Calculated properties

Task: estimate the B2GP-PLYP-D3(BJ)//ωB97X-D3(BJ) result for the gas-phase dissociative electron attachment e⁻ + As(NMe2)3 → As(NMe2)2 + NMe2⁻ (remark: not checked against measurements).
Answer: E_th (thermochemical, 0 K) 1.99 eV